Computed values

rev-vdW-DF2 predicts that Br in place of one Ti atom 4.2 Å below the TiN(100) surface has a vertical offset of Br above the highest atoms of the clean substrate of -3.66 Å, a displacement Δr of Br from its nominal lattice site of 0.58 Å, a distance between Br and the closest N atom of 2.26 Å, a distance between Br and the closest Ti atom of 2.49 Å, a Bader net atomic charge Q(Br) of -0.18 e and a maximum atomic displacement d_max in the host of 0.74 Å.
r2SCAN with a full core hole predicts that an O atom (of a hydroxyl; neighbours In at 2.21 Å (which has 5 O), In at 2.26 Å (6 O), In at 2.37 Å (6 O); H at 0.966 Å; 0.97 Å from the defect) at interstitial H (charge +1; as a hydroxyl; nearest metals Ga at 2.7 Å, In at 2.8 Å, In at 2.8 Å, In at 2.8 Å and Zn at 2.9 Å) in amorphous In-Ga-Zn oxide (In:Ga:Zn = 3:1:2) (remark: such values missed their lab check; a learned potential made the glass; includes a lasting rearrangement of the glass) has a defect-induced shift of the same atom's O K-edge onset of 1.07 eV and an O K-edge absorption centroid shift relative to the same atom without the defect of 1.02 eV.
r2SCAN on HSE06 geometries gives Cr on La's site in hexagonal La2O3 [P-3m1] (charge -2, spin 5/2, about C1 symmetry, nucleus: La with 8 O at 2.35 to 2.92 Å, 5.52 Å from the atom with the most spin) (remark: this charge is never the stable one; the ground state is unsure) an integrated spin magnetization in the atom's Voronoi volume of 0.005 electrons.
r2SCAN+rVV10 gives the AbbA BccB → AbbA CaaC sliding transition in GaSe-type In2SSe bilayers with S faces at the interface (Se-In-In-S below, S-In-In-Se above) (sites lettered from the bottom, anions in capitals) (remark: not checked against measurements) a shear domain wall energy (Frenkel-Kontorova model) of 0.733 eV/nm, a tensile domain wall energy γ_DW from the Frenkel-Kontorova model of 1.236 eV/nm and a FK-model width of a tensile domain boundary of 5.48 nm.
r2SCAN+rVV10 predicts that a zero-bias MIM junction of FE Hf0.5Zr0.5O2(111) (Pca2_1) with Ru(0001) on both sides (6 cation planes thick, ordered alloy, hcp Ru strained to fit the film, abrupt single-domain model, polarization counted from cubic fluorite, with Sc in place of all the outermost cations and 1/2 O removed for each outermost cation at its top interface, polarized away from the top interface) (remark: the same calculation in HSE06 missed its lab check) has an electron barrier height for polarization directed away from the interface of 2.18 eV, a Φ_n (P pointing toward the interface) of 1.99 eV, a hole barrier Φ_h at the interface with negative bound polarization charge of 2.38 eV and an E_F − E_V at the interface that the polarisation points towards of 2.57 eV.
r2SCAN+rVV10 gives a 2-atom Ru cluster on the bare, p(2×2)-reconstructed Ge(100) surface with buckled dimers (lowest form found, including any reaction with the surface) (remark: an atom lies within the surface; the lowest form lies wholly beneath the top layer; it reacts with the surface, and a lower structure may well be missing) a cluster charge by Bader (QTAIM) partitioning of -0.70 e.
r2SCAN+rVV10 predicts that the reaction Si-Si + HCl → Si-Cl + H-Si of one molecule with one Si-Si bond in amorphous Si44O66 cell representing SiOₓ at x = 1.5 (at one 2.3 Å bond picked for a low transition state, with the attacked Si bonded to 2 O and 2 Si, and the leaving Si to 3 O and 1 Si at angles of 107°, 108° and 116° to the bond, in the product) (remark: the glass is a bond-switching model) has a Bader charge on the attacked Si atom of 2.10 e, a net atomic charge of the leaving Si from Bader analysis of 3.12 e, a Bader charge on the Cl atom of the molecule of -0.75 e and a QTAIM charge of the transferred H atom of -0.66 e.
r2SCAN predicts that an O atom (bonded to 2 In, 1 Ga and 1 Zn at 1.82 to 2.47 Å) in a-In–Ga–Zn–O with cation ratio In:Ga:Zn = 2:3:1 (defect-free, quenched sample 6) (remark: such values missed their lab check; a learned potential made the glass; the sign means little, as η is near 1) has a C_Q(¹⁷O) of 2.88 MHz and an EFG asymmetry parameter η of 0.98.
CCSD(T)//ωB97X-D3(BJ) predicts that the gas-phase ion-pair formation e⁻ + Te(NH2)(OtBu) → Te(OtBu)⁺ + NH2⁻ + e⁻ (remark: not checked against measurements) has a 0 K thermochemical threshold energy of 9.63 eV.
PBE0-D3(BJ) on r2SCAN+rVV10 geometries predicts that the reaction Zr-O + HBr → Zr-Br + H-O of one molecule with one Zr-O bond in amorphous ZrO2 (at one 2.38 Å bond picked as typical, with the attacked Zr bonded to 6 O, and the leaving O to 4 Zr at angles of 86°, 92° and 92° to the bond) (remark: a learned potential made the glass; the molecule falls apart with no barrier) has a calculated cell bandgap at the Γ point after the reaction of 5.12 eV.
PBEsol gives the band of the antisymmetric deformation of GeH3 bonded to Ge (4 modes per cell) at the reacting site after the step Ge2H6(g) → GeH3* + GeH3* (at two bonded surface atoms (bare Ge and bare Ge)) on otherwise H-passivated (110) surface of Si (1.3 nm² cell) (remark: not checked against measurements; the product may have lower forms) a per-cell infrared absorption intensity for light polarized normal to the surface of 4.1 km/mol.
BEEF-vdW on rev-vdW-DF2 geometries predicts that an ordered monolayer of the phosphonic acid C4H11O3P (R-PO(OH)2 → RPO3H* + ½ H2, R = butyl) on clean Al(111) (4.15 molecules per nm², 2 per cell) (remark: not checked against measurements; a thicker slab binds a little more weakly) has an energy of reaction per attached molecule starting from the unfunctionalised substrate and the gas (negative if downhill) of -2.48 eV.
r2SCAN on HSE06 geometries gives a lithium dopant on a gallium site neighboring a vacancy on the nitrogen sublattice (LiGa–VN) in wurtzite gallium(III) nitride [P6_3mc, hexagonal] (charge 0, spin 1/2, about Cs symmetry, nucleus: Ga with 4 N at 1.93 to 1.99 Å, 5.27 Å from the atom with the most spin, mean of 2 alike) (remark: this charge is never the stable one; rough, as it's sensitive to the k-mesh; the isotropic part lacks core polarization; in a test radical the isotropic part was over 25% off the all-electron value) an isotropic hyperfine parameter a(⁶⁹Ga) of 28.8 MHz and a dipolar hyperfine coupling T(⁶⁹Ga) (A∥ = A_iso + 2T) of 1.98 MHz.
r2SCAN predicts that interstitially incorporated Ni in H-containing amorphous SiBCN (8% H) (charge 0, mean over cells) (remark: the glass is a bond-switching model) has a q_Bader(Ni) at the migration saddle of 0.25 e, a net spin moment at the migration saddle point of 0.0 μB, a nearest-neighbour distance of Ni at the migration saddle point of 1.79 Å and a glass strain energy at the top of the migration barrier of -0.03 eV.
harmonic transition-state theory on optB88-vdW//rev-vdW-DF2 gives CH3CH(CH3)CH(CH3)CH3(a) → CH3CH(CH3)C(CH3)CH3(a) + H(a) on RuAl(110)-Al/Ru (remark: the same calculation in rev-vdW-DF2 missed its lab check on barriers) a base-10 logarithm of the forward reaction rate constant in s⁻¹ at 200 °C of 2.5, a base-10 logarithm of the forward reaction rate constant in s⁻¹ at 300 °C of 4.3, a base-10 logarithm of the forward reaction rate constant in s⁻¹ at 400 °C of 5.5, a log10 of the reverse reaction rate per site in s⁻¹ at unit coverages and 300 °C of 7.5 and a reactive sticking coefficient at 300 °C (log10) of -4.7.
HSE06 on r2SCAN geometries predicts that an extra Ni atom in amorphous Zn2SiO4 (Fermi level at mid-gap) (remark: not checked against measurements; a learned potential made the glass) has an equilibrium charge state of 2 e.
HISS predicts that a lithium dopant on a gallium site neighboring a vacancy on the oxygen sublattice (LiGa–VO) in β-gallia [C2/m, monoclinic] (on the Ga site with 6 O neighbours at a mean 2.00 Å and the O site with 3 Ga neighbours at a mean 1.87 Å, net spin 1 μB at charge -1 and 0 μB at charge -2, in a metastable form at charge -1) (remark: one charge is never the lowest (negative U); such barriers missed their lab check, and real ones can be far lower) has a classical barrier for electron capture at charge state -1 (configuration-coordinate diagram) of 0.04 eV and a Marcus activation energy for electron capture by the defect in charge state -1 of 0.06 eV.
dielectric-dependent r2SCAN hybrid on r2SCAN geometries gives Mo on Si's site at the Si core of the basal 90° Shockley partial in SiC [P63mc] (4H polytype, Burgers vector 1/3⟨1-100⟩, line along ⟨11-20⟩, glide plane (0001), core structure: glide set, with the single-period reconstruction, one defect per 12.3 Å of line) (remark: the same calculation in r2SCAN missed its lab check in Si) a binding energy to the dislocation in charge state 0 (positive = attractive) of 1.05 eV.
r2SCAN predicts that a Ga atom (bonded to 4 O; 2.22 Å from the defect) at an O vacancy (charge +2; the missing O was bonded to 3 Ga; nearest metals Ga at 1.8 Å, Ga at 2.2 Å, Ga at 2.5 Å, Zn at 2.9 Å and Zn at 3.8 Å) in amorphous gallium-zinc oxide (1:1 Ga:Zn) (remark: not checked against measurements; a learned potential made the glass; includes a lasting rearrangement of the glass; without the cell's charged background, about 0.2 eV higher per unit of positive charge; with the core hole its sign may differ) has a Ga 1s binding energy shift in the initial-state approximation, relative to the Ga mean in the pristine film of 0.14 eV and a Ga 1s binding energy shift without final-state effects, relative to the same atom in the absence of the defect of 0.35 eV.
r2SCAN gives a free-standing (100) slab, 1.23 nm thick, of orthorhombic Ni2Si (dinickel silicide) [Pnma, orthorhombic] (30 atomic layers, both faces Ni-terminated and cut 0.63 Å above the next Ni layer, 300 K, current along [010], by projection on atomic spheres) a G_layer/G_total (ballistic, layer 1 from the top, Ni) of 7.5 %, a G_layer/G_total (ballistic, layer 2 from the top, Ni) of 5.0 %, a G_layer/G_total (ballistic, layer 3 from the top, Si) of 0.9 %, a G_layer/G_total (ballistic, layer 4 from the top, Si) of 1.0 %, a G_layer/G_total (ballistic, layer 5 from the top, Ni) of 4.1 % and a G_layer/G_total (ballistic, layer 6 from the top, Ni) of 4.4 %.
HSE06 predicts that Y,Ge-codoped m-HfO2 (P21/c), 12.5% Y and 6.25% Ge per cation site, compensating V_O on 3.12% of O sites (stress-free, one quasi-random Hf26Y4Ge2O62 cell) has a mean static dielectric constant at fixed strain of 16.8, a minimum principal value of the static relative permittivity tensor at fixed strain of 14.5, an ε_2^S (static, ε_1^S ≤ ε_2^S ≤ ε_3^S, principal values) of 17.1 and a largest principal low-frequency dielectric constant, clamped (fixed strain) of 18.6.
r2SCAN predicts that oxygen vacancy near the a-Al2O3/a-InGaZn4O7 interface (0.4 Å into the amorphous Al2O3 from interface 2, total charge +2, reaction: H in the O vacancy + H on a nearby anion → the vacancy + H2) (remark: one path at one site in one model; an end point may not be fully relaxed; the climb out of an intermediate well exceeds this barrier; more than one step, with one saddle converged; not checked against measurements) has a reverse reaction barrier of 0.08 eV.
optB88-vdW//rev-vdW-DF2 predicts that Mo(N(CH3)2)4(ads) → Mo(CH3NCH2)(N(CH3)2)3(ads) + H(ads) on the Mo(110) surface precovered with 9.1 CO per nm² (1.75 nm² cell) (remark: the same calculation in rev-vdW-DF2 missed its lab check on clean surfaces' barriers; it binds differently on the clean surface) has a change in transition-state energy from the clean surface, with both energies relative to the gas of 0.88 eV.
LAK on r2SCAN geometries gives a Ga atom (bonded to 4 O; 3.92 Å from the defect) at an O vacancy holding one H (charge +1; as H on metal; the missing O was bonded to 2 Ga and 1 Zn; nearest metals Ga at 1.9 Å, Ga at 1.9 Å, Zn at 2.3 Å, Zn at 3.6 Å and Zn at 3.7 Å) in a-In–Ga–Zn–O with cation ratio In:Ga:Zn = 1:4:1 (remark: such values missed their lab check; a learned potential made the glass; the sign means little, as η is near 1) a ⁷¹Ga NMR quadrupolar coupling parameter C_Q of -24.9 MHz.